Crystal & Symmetry & Case & Functional & Remark & Result \\
\hline
CuGaSSe & P3m1 & - & r²SCAN & - & electronic density of states near the Fermi level (within about 0.2 eV) 0.172 states/eV per atom; ⟨v$_F$⟩ 2.216 10⁵ m/s \\
Al$_3$Cu$_2$Rh & Fmm2 & at 10 GPa & r²SCAN & - & electronic density of states near the Fermi level (within about 0.2 eV) 0.242 states/eV per atom \\
TaNbSe3 & P21/m & - & LDA & - & electronic density of states near the Fermi level (within about 0.2 eV) 0.451 states/eV per atom \\
Co$_3$MoRu$_3$W & P$\bar{6}$m2 & at 20 GPa & PBE & - & electronic density of states near the Fermi level (within about 0.2 eV) 0.734 states/eV per atom \\
Ni4SiGe3 & Pm & +3.6% shear strain between [001] and [100] & r²SCAN & - & electronic density of states near the Fermi level (within about 0.2 eV) 0.267 states/eV per atom \\
HfSe$_4$Sn & - & ultrathin sheet, on the lattice of HfSnS4 & WC & - & electronic density of states near the Fermi level (within about 0.2 eV) 0.196 states/eV per atom \\
SiTi & Cmmm & - & LDA & - & electronic density of states near the Fermi level (within about 0.2 eV) 0.573 states/eV per atom; ⟨v$_F$⟩ 4.633 10⁵ m/s \\
HfSi$_4$TiZr$_2$ & Pmm2 & - & LAK & - & electronic density of states near the Fermi level (within about 0.2 eV) 0.401 states/eV per atom \\
Fe$_4$Mn & I4/mmm & +2% biaxial strain in the (001) plane, other dimensions held & PBE & doubtful & electronic density of states near the Fermi level (within about 0.2 eV) 1.005 states/eV per atom; electron spin polarization in an energy window around E$_F$ 5.43 %; largest single-site spin moment (m$_{max}$) 2.443 Bohr magnetons; strain energy 10.24 meV per atom; half-trace of the in-plane stress tensor (compression negative) 6.470 GPa \\
Bi$_2$CoGeO$_6$ & R3 & - & PBE & - & electronic density of states near the Fermi level (within about 0.2 eV) 0.590 states/eV per atom; electron spin polarization in an energy window around E$_F$ -100 %; largest single-site spin moment (m$_{max}$) 2.486 Bohr magnetons \\
MoN$_2$Nb & P$\bar{3}$m1 & - & PBEsol & - & electronic density of states near the Fermi level (within about 0.2 eV) 0.441 states/eV per atom \\
GePb$_2$Sn & P3m1 & at 3 GPa & r²SCAN & - & electronic density of states near the Fermi level (within about 0.2 eV) 0.321 states/eV per atom \\
Fe4CoPt5 & P4/mmm & - & r²SCAN & - & electronic density of states near the Fermi level (within about 0.2 eV) 0.586 states/eV per atom; electron spin polarization in an energy window around E$_F$ -51.85 %; largest single-site spin moment (m$_{max}$) 3.219 Bohr magnetons \\
AlLa$_2$NiO$_6$ & P4/mmm & +1% biaxial strain in the (001) plane & PBEsol & doubtful & electronic density of states near the Fermi level (within about 0.2 eV) 0.098 states/eV per atom; electron spin polarization in an energy window around E$_F$ 0.42 %; largest single-site spin moment (m$_{max}$) 0.143 Bohr magnetons \\
Ag$_3$Co$_3$Fe$_2$ & P4mm & - & r2SCAN+rVV10 & - & electronic density of states near the Fermi level (within about 0.2 eV) 0.629 states/eV per atom; largest single-site spin moment (m$_{max}$) 3.133 Bohr magnetons \\
CoNiRuSi$_6$ & I4mm & - & r²SCAN & - & electronic density of states near the Fermi level (within about 0.2 eV) 0.325 states/eV per atom \\
CrN$_2$Nb & R$\bar{3}$m & - & PBEsol & - & electronic density of states near the Fermi level (within about 0.2 eV) 0.513 states/eV per atom; ⟨v$_F$⟩ 4.908 10⁵ m/s; electron spin polarization in an energy window around E$_F$ 1.32 %; largest single-site spin moment (m$_{max}$) 2.009 Bohr magnetons \\
L12 Pt$_3$Ti & - & +2.4% biaxial strain in the (001) plane & MS2 & - & electronic density of states near the Fermi level (within about 0.2 eV) 0.355 states/eV per atom; ⟨v$_F$⟩ 2.971 10⁵ m/s \\
LaSr & Cmmm & - & AM05 & - & electronic density of states near the Fermi level (within about 0.2 eV) 1.595 states/eV per atom; ⟨v$_F$⟩ 2.490 10⁵ m/s \\
Cu$_6$SiSn & Pmm2 & +1.2% uniaxial strain along [010] & AM05 & - & electronic density of states near the Fermi level (within about 0.2 eV) 0.237 states/eV per atom; strain energy 0.544 meV per atom; longitudinal stress in uniaxial tension (+) or compression (−) 1.173 GPa \\
FeLi$_2$Te$_2$ & P$\bar{4}$m2 & -0.5% biaxial strain in the (001) plane & LDA & not the ground state & electronic density of states near the Fermi level (within about 0.2 eV) 0.962 states/eV per atom; electron spin polarization in an energy window around E$_F$ -97.05 %; largest single-site spin moment (m$_{max}$) 3.146 Bohr magnetons \\
N$_2$TaW & P3m1 & +1.6% biaxial strain in the (0001) plane & PBE & - & electronic density of states near the Fermi level (within about 0.2 eV) 0.620 states/eV per atom; strain energy 5.241 meV per atom; half-trace of the in-plane stress tensor (compression negative) 4.114 GPa \\
Ba2LiOsO6 & Fm-3m & - & PBE & - & electronic density of states near the Fermi level (within about 0.2 eV) 0.485 states/eV per atom; electron spin polarization in an energy window around E$_F$ 35.71 %; largest single-site spin moment (m$_{max}$) 0.339 Bohr magnetons \\
NaPd$_3$ & I4/mmm & +2% biaxial strain in the (001) plane & PBEsol & - & electronic density of states near the Fermi level (within about 0.2 eV) 1.252 states/eV per atom; ⟨v$_F$⟩ 1.876 10⁵ m/s; strain energy 4.347 meV per atom; half-trace of the in-plane stress tensor (compression negative) 1.911 GPa \\